gas-phase reaction Al(N(CH3)2)2(dmap) → AlH(N(CH3)2)(dmap) + CH3NCH2, dmap: 1-dimethylamino-2-propoxide by PBE0-D3(BJ) (remark: not checked against measurements) -> heat of reaction, ΔH, at 298 K 170.4 kJ mol⁻¹, reaction entropy ΔS at T = 298 K and p = 1 bar 179 J/(mol K)
CoCl2 + HI → CoClI + HCl (gas-phase protonolysis) by PBE0-D3(BJ)//ωB97X-D3(BJ) (remark: the same calculation in ωB97M-V missed its lab check on transition metals' reaction enthalpies) -> reaction enthalpy ΔHr (298 K) -18.0 kJ mol⁻¹
adsorbate-free wurtzite-type ZnO(10-10), surface Zn atom (bonded to 3 O, and to N of the adsorbate; 0.1 Å above the adsorbate-free surface's top heavy atom) beside the adsorbed product of the step SiMe3(NMe2) → SiMe3* + NMe2*, coverage 0.75 per nm² by PBEsol ΔSCF on r2SCAN+rVV10 geometries (remark: its lab check passed, but had no case like this; the product may have lower forms) -> Zn 2p3/2 chemical shift referenced to the substrate's own Zn 2p3/2 line -0.06 eV
WH2 → WH + H (gas phase) by PBE0-D3(BJ)//ωB97X-D3(BJ) (remark: not checked against measurements) -> BDE at 0 K 2.76 eV
interfacial Pt in the Cu(111)/Si3N4(0001) coincidence interface (beta polymorph of Si3N4), one solute atom per 0.50 nm², matched at 9:1 surface cells, rotated by 0°, Si3N4 strained by -0.3% and -0.3% by r2SCAN (remark: not checked against measurements; an idealized interface, with no sites tried inside the Si3N4) -> minimum segregation energy over all sites, relative to a substitutional site in bulk Cu (negative if bound) -0.17 eV
thermal ALD of MoSi2 on Si-terminated tetragonal MoSi2(112) using MoI4, Si2Cl6 and H2 in sequence, doses: 10 Pa for 2 s then 100 Pa for 10 s then 100 Pa for 10 s, with 5 s purges by a mean-field microkinetic model on optB88-vdW//rev-vdW-DF2 (worse than guessing on published processes) (remark: this model missed its lab check; growth from the precursor alone may be false; unlimited, CVD-like growth from an endless supply of gas, off the film's composition, with solid MoI2 favoured) -> net Mo atom uptake per ALD cycle at 400 °C 6.8 atoms/nm², net Si atom uptake per ALD cycle at 400 °C 0.023 atoms/nm²
amorphous Al2O3 with 7.2 OH per nm², carrying the product of MoF6 → MoF5* + F* (with one of the surface's O pulled off it and onto the Mo in the product's settled form, so that the unit has no bond to the surface), reaction MoOF5* + H2 → MoHF5(OH)*, 1.11 nm² cell, gas at 10 Pa by transition-state theory on HSE06-D3(BJ)//r2SCAN+rVV10 (remark: not checked against measurements; one patch of a glass that a learned potential made; the precursor's own reaction is doubtful; the slab has a lower form; with estimated vibrations) -> log10 of the first-order rate constant for reaction of the adsorbed species, in s⁻¹, at 250 °C -12.2
OH-terminated α-cristobalite SiO2(101), 4.9 single SiOH/nm², reaction O-SiPh(OMe)2* + H2O + H2O → O-SiPh(OH)(OMe)* + MeOH + H2O (co-reactant's ligand exchange; following O-H* + SiPh(OMe)3 → O-SiPh(OMe)2* + MeOH; the grafted Si is bonded to one O of the surface), 1.63 nm² cell by r2SCAN+rVV10 -> r(Si-O), bond formed, in the product geometry 1.63 Å